Computed values

formula & symmetry & case & functional & result \\
\hline
TiRu$_{3}$Al$_{2}$ & No. 123 & - & GAM & DOS within ~0.2 eV of E$_{F}$ 0.701 states/eV per atom \\
Lu$_{3}$InO$_{6}$ & No. 148 & - & r²SCAN & calculated bandgap 3.77 eV \\
Li$_{2}$MgGeTe$_{4}$ & No. 82 & Br substitutional on Te, 1 in every 16 substituted & r²SCAN & total spin moment per cell 1 Bohr magnetons; highest spin magnetic moment among all atomic sites 0.253 Bohr magnetons \\
CaMgSc4O8 & R3m & Bi substituting for Ca, 1 in 4 & r²SCAN & a-axis lattice constant 6.276 Å; c-axis lattice parameter 15.64 Å; ⟨d$_{NN}$⟩ (dopant site, 6-fold coordination) 2.317 Å; relative variation of the volume per atom 1.054 % \\